{"compound": "gaseous ZrCl(OH)3", "system": "name: chlorotrihydroxozirconium", "method": "G0W0@ωB97X-D3(BJ)//ωB97X-D3(BJ)", "remark": "not checked against measurements", "binding energy of occupied level 7 (counted from the highest, with levels of like energy grouped) [eV]": 17.1, "binding energy of occupied level 8 (counted from the highest, with levels of like energy grouped) [eV]": 23.6, "binding energy of occupied level 9 (counted from the highest, with levels of like energy grouped) [eV]": 30.3, "binding energy of occupied level 10 (counted from the highest, with levels of like energy grouped) [eV]": 38.2}
{"compound": "gaseous SbCl2", "system": "name: antimony dichloride", "method": "G0W0@ωB97X-D3(BJ)//ωB97X-D3(BJ)", "remark": "not checked against measurements", "binding energy of occupied level 7 (counted from the highest, with levels of like energy grouped) [eV]": 12.9, "binding energy of occupied level 8 (counted from the highest, with levels of like energy grouped) [eV]": 13.7, "binding energy of occupied level 9 (counted from the highest, with levels of like energy grouped) [eV]": 17.5, "binding energy of occupied level 10 (counted from the highest, with levels of like energy grouped) [eV]": 18.0, "binding energy of occupied level 11 (counted from the highest, with levels of like energy grouped) [eV]": 24.8, "binding energy of occupied level 12 (counted from the highest, with levels of like energy grouped) [eV]": 25.5}
{"compound": "gaseous TaHF2", "system": "name: difluorohydridotantalum", "method": "G0W0@ωB97X-D3(BJ)//ωB97X-D3(BJ)", "remark": "not checked against measurements; a ground state's spin is unsure", "binding energy of occupied level 7 (counted from the highest, with levels of like energy grouped) [eV]": 17.1, "binding energy of occupied level 8 (counted from the highest, with levels of like energy grouped) [eV]": 35.9, "binding energy of occupied level 9 (counted from the highest, with levels of like energy grouped) [eV]": 36.7}
{"compound": "gaseous ZrMeCl3", "system": "name: trichloro(methyl)zirconium", "method": "G0W0@ωB97X-D3(BJ)//ωB97X-D3(BJ)", "remark": "not checked against measurements", "binding energy of occupied level 7 (counted from the highest, with levels of like energy grouped) [eV]": 14.6, "binding energy of occupied level 8 (counted from the highest, with levels of like energy grouped) [eV]": 22.2, "binding energy of occupied level 9 (counted from the highest, with levels of like energy grouped) [eV]": 24.6, "binding energy of occupied level 10 (counted from the highest, with levels of like energy grouped) [eV]": 38.4}